Computed values

S-for-Ge substitution at site 3 in plane 1 of the a-Ti0.50(Si,Ge)0.50-on-Si0.5Ge0.5 contact (coordination 1 Ti + 2 Ge + 1 Si, sample 19) by PET-MAD (a learned potential, unrelaxed) => segregation energy from the bulk -1.61 eV
substitutional P on Si site 1 (1 Ge and 3 Si neighbors) in layer 3 of the a-Ti0.33(Si,Ge)0.67/Si0.5Ge0.5 interface (sample 3) by PET-MAD (a learned potential, unrelaxed) => segregation energy from the bulk -0.505 eV
As-doped a-Ti0.50Si0.50/Si contact (sample 14, dopant on Si site 1 in the film, coordination 3 Ti + 3 Si) by PET-MAD (a learned potential, unrelaxed) => segregation energy from the bulk 0.00563 eV
Sn-doped a-Ti0.62Si0.38/Si contact (sample 2, dopant on Si site 11 in the film, coordination 6 Ti + 2 Si) by r2SCAN (VASP, relaxed) => segregation energy from the bulk 0.448 eV, shift of the electron barrier -0.00538 eV, volume added by the dopant 9.48 Å³
sample 17 of the Si0.5Ge0.5/amorphous Ti0.50(Si,Ge)0.50 junction with Si replaced by In at site 1 of plane 1 (neighbour shell of 1 Ti, 1 Ge and 3 Si) by r2SCAN (VASP, relaxed) => segregation energy from the bulk -0.79 eV, shift of the electron barrier 0.168 eV, volume added by the dopant 8.64 Å³
Se for Si in the film (site 4, with 6 Ti and 1 Si as neighbours) at a contact of amorphous Ti0.50Si0.50 on Si, sample 6 by HSE06 with spin–orbit coupling => segregation energy from the bulk -2.78 eV, shift of the electron barrier -0.074 eV
Ga for Si in plane 2 (site 4, with 1 Ti and 4 Si as neighbours) at a contact of amorphous Ti0.50Si0.50 on Si, sample 19 by r2SCAN (VASP, relaxed, force limit: 0.01) => segregation energy from the bulk -0.883 eV, shift of the electron barrier 0.322 eV, volume added by the dopant 0.940 Å³
As-for-Ge substitution on the amorphous side of the Ti0.33(Si,Ge)0.67/Si0.5Ge0.5 junction (sample 4, site 5, local environment: 3 Ti, 2 Ge, 1 Si) by PET-MAD (a learned potential, unrelaxed) => segregation energy from the bulk -0.611 eV
B_Si at the a-Ti0.50Si0.50/Si contact (sample 15, plane 1, site 1, neighbours: 2 Ti, 3 Si) by r2SCAN (our DFT code, on VASP's structure) => segregation energy from the bulk -1.09 eV, shift of the electron barrier -0.0526 eV
Se replacing Si at site 4, coordinated by 4 Ti and 2 Ge, in the amorphous layer of an a-Ti0.50(Si,Ge)0.50/Si0.5Ge0.5 contact (sample 14) by HSE06 with spin–orbit coupling => segregation energy from the bulk -2.23 eV, shift of the electron barrier 0.112 eV